When La3RhIr2Sn3 (No. 189) is calculated with r2SCAN meta-GGA, the E_f is -0.90 eV per atom. When CaAu2 (No. 74) is calculated with r2SCAN+rVV10, the E_f is -0.72 eV per atom. We ran r2SCAN meta-GGA on Cs2Rb2MoO5 (No. 5) and found that its E_f is -1.97 eV per atom. When Pb2InNbO6 (No. 44) is calculated with HSE06 hybrid DFT, the E_f is -1.80 eV per atom. We ran r2SCAN meta-GGA on ScNb4C5 (No. 139) and found that its E_f is -0.68 eV per atom. When Th2SiAs (No. 123) is calculated with r2SCAN meta-GGA, the E_f is -1.19 eV per atom. When ordered AgTa0.5Nb0.5O3 (No. 14) is calculated with r2SCAN meta-GGA, the E_f is -2.15 eV per atom. When Tl2Te2Se (No. 62) is calculated with r2SCAN meta-GGA, the E_f is -0.25 eV per atom. We ran r2SCAN meta-GGA on SrNiAsH2 (No. 194) and found that its E_f is -0.62 eV per atom. We ran r2SCAN meta-GGA on YNi2IrPt2 (Cmmm) and found that its E_f is -0.56 eV per atom. We ran r2SCAN+rVV10 on Si(PO4)(OH) (No. 15) and found that its E_f is -2.38 eV per atom. We ran r2SCAN meta-GGA on CaAl2C2 (No. 164) and found that its E_f is -0.36 eV per atom. We ran r2SCAN+rVV10 on Rb2PoBr6 (I4/m) and found that its E_f is -1.26 eV per atom. We ran r2SCAN meta-GGA on RbTa(BO3)2 (No. 148) and found that its E_f is -2.77 eV per atom. We ran r2SCAN meta-GGA on CrPSe3 (C2/m) and found that its E_f is -0.41 eV per atom. We ran r2SCAN+rVV10 on LiSrP (No. 194) and found that its E_f is -1.16 eV per atom.